Simulation summary

Crystal	System	Theory	Remark	Result
interstitial O near the interfaces of the Si(001)/SiO₂/HfO₂ stack	0.6 Å into Si from interface 1, upper Si(001)/SiO₂ interface, 2 Si bonds at q = 0, 2 Si bonds at q = -2	HSE06	one site in one model; a metastable level; this method missed its lab check	defect level (-1/-2) above EV of silicon 0.77 eV; energy from the -1/-2 defect level up to the conduction band minimum of silicon 0.36 eV; defect level (-1/-2) above EV of a-SiO₂ 4.72 eV; Ec − E(-1/-2), amorphous SiO₂ 2.75 eV; defect level (-1/-2) above EV of a-HfO₂ 3.97 eV; Ec − E(-1/-2), amorphous HfO₂ 1.59 eV
inward diffusion of N at the Rh(110) surface	1.6 N atoms/nm², from its most stable site on the surface to that up to 2.15 Å deep	r2SCAN+rVV10 on rescaled rev-vdW-DF2 geometries	-	overall classical barrier height (ZPE excluded) 0.93 eV